Calculated properties

* perovskite bismuth indate [Pna2_1], gap: HSE06, wavelength: 589, thickness: 500: HSE06 (with r2SCAN's spin-orbit coupling added) calculated band gap in the presence of spin-orbit coupling 3.77 eV, calculated band gap indirectness with SOC (E_dir − E_g) 0.09 eV
* anti-Ruddlesden-Popper Bi2Ba4O, gap: HSE06, wavelength: 589, thickness: 500: HSE06 (with r2SCAN's spin-orbit coupling added) calculated band gap in the presence of spin-orbit coupling 0.54 eV, calculated band gap indirectness with SOC (E_dir − E_g) 0.00 eV
* MgZn7Se8 [F-43m]: HSE calculated band gap in the presence of spin-orbit coupling 2.28 eV, crystallographic density D_x 4.91 g/cm^3, energy relative to competing phases 8 meV atom⁻¹